[r²SCAN] [1-10] asymmetric tilt boundary Σ9(771)/(-5-57) of fcc Rh: shortest Rh-Rh distance = 2.37 Å